* GeRhTe3 (R-3, No. 148): r2SCAN+rVV10 electrons per atom (filled shells, Rh 4d) 8.3, band centre from the valence band top (filled shells, Rh 4d) -2.63 eV, electrons per atom (filled shells, Ge 4s) 1.4, band centre from the valence band top (filled shells, Ge 4s) -9.18 eV, electrons per atom (filled shells, Ge 4p) 2.6, electrons per atom (filled shells, Te 5s) 1.8